Calculated properties

compound  space group  case  functional  work function [eV]
NiFe3  R-3m, No. 166  (10-11)-oriented surface, terminated by half a plane of FeNi over 2 Fe  r2SCAN meta-GGA  4.35
MnCo2Al3  P4/mmm  (100) surface, ending in half a plane of Al over MnCo2  r2SCAN meta-GGA  3.82
Al2Au3Sr  Pnma, No. 62  (0 0 1)-oriented surface, terminated by Au over Au and 2 Al  r2SCAN meta-GGA  3.73
AuPt3Mg4  P4/mmm, No. 123  (0 0 1)-oriented surface, terminated by Mg over Pt, Mg, Pt, Mg and Pt  r2SCAN meta-GGA  3.48
Ir2Yb  Fd-3m, No. 227  (3 1 1)-oriented surface, terminated by Ir over Yb  r2SCAN meta-GGA  4.12
Ga4Mn  Im-3m, No. 229  (1 0 0)-oriented surface, terminated by 4 Ga over Mn  r2SCAN meta-GGA  4.25
Al7CuLaCa  P4mm, No. 99  (0 0 1)-oriented surface, terminated by half a plane of Ca over Cu  r2SCAN meta-GGA  2.59
Sn3Ga2La3  Cmcm, No. 63  (1 1 0)-oriented surface, terminated by Sn over Sn and 2 La  r2SCAN meta-GGA  3.42
Ga2Pt2YLa  P-3m1, No. 164  (0001)-oriented surface, terminated by La over PtGa  r2SCAN meta-GGA  2.86
IrSr2Si3  Fmmm, No. 69  (0 1 0)-oriented surface, terminated by half a plane of Sr over IrSi3  r2SCAN meta-GGA  1.98
Al18W2Mg3  Fd-3m, No. 227  (1 0 0)-oriented surface, terminated by 2 Al over MgAl4  r2SCAN meta-GGA  4.46
Th3Si2  P4/mbm, No. 127  (1 0 0)-oriented surface, terminated by Th over Si  r2SCAN meta-GGA  2.92